Crystal	Space group	Theory	Result
NaLa2TaO6	R3, rhombohedral	r2SCANh	magnetic moment 0.00 μB/atom
SrTc2N4	Cmm2, orthorhombic	HSE06	calculated lowest direct bandgap 1.19 eV
ScTeI	Pmmn	r2SCAN+rVV10	enthalpy of formation -1.43 eV per atom
LiRhPtZn	F-43m, cubic	r2SCAN	calculated density 11.76 g cm⁻³; energy relative to competing phases 86 meV atom⁻¹; cohesive energy 3.99 eV per atom; density of states at the Fermi energy 0.45 per eV per atom